Calculated properties

## bare Cu2O(111), ordered monolayer of the amine C12H27N (R-NH2 → RNH2*, R = dodecyl), 3.23 molecules per nm², 1 per cell
BEEF-vdW on rev-vdW-DF2 geometries results
remark: not checked against measurements; a non-stoichiometric surface may be more stable; includes a rearrangement of the surface
monolayer formation energy per molecule from the uncoated substrate and the vapor (negative values favorable): -2.20 eV

## zinc-blende SiGe (F-43m), vacancy of Si, an ordered alloy, charge -2, spin 1, about C3v symmetry, nucleus: Si with 4 Ge at 2.40 Å, 6.2 Å from the atom with the most spin, mean of 3 alike
r2SCAN on HSE06 geometries results
remark: the ground state is unsure
spin-up minus spin-down electron count in the atom's Voronoi cell: 0.011 electrons

## (101) surface of α-cristobalite SiO2 at a coverage of 4.9 NH2 nm⁻², reaction NH2* + BuSH → SBu* + NH3 (BuSH = butanethiol), 1.63 nm² supercell
HSE06-D3(BJ)//r2SCAN+rVV10 results
remark: r2SCAN+rVV10 missed its lab check on barriers; a higher saddle may lie on the way; the slab has a lower form; the surface is metastable, as it has a lower form
ΔE‡ (from the adsorbed state): 0.99 eV
transition-state energy referenced to the reactants at infinite separation: 0.27 eV

## anatase TiO2 (I41/amd), interstitial H, in the lowest form on its migration path
r²SCAN results
remark: a rival form or path lies close; not checked against measurements
lowest diagonal component of the elastic dipole tensor in its principal axes, for charge state +1 and a Fermi level at the valence band edge (positive if it swells the crystal): 2.3 eV
second-largest principal value of the elastic dipole tensor Pij at q = +1 with the Fermi level at the valence band edge (positive sign for expansion): 3.5 eV
largest principal value of the elastic dipole tensor in charge state +1 with the Fermi level at the VBM (positive for lattice expansion): 4.7 eV